Computed values

r²SCAN+rVV10 run on PbMgSe2 [Cm] finished: avg. NN distance at the Mg site (3 neighbors) = 2.608 angstrom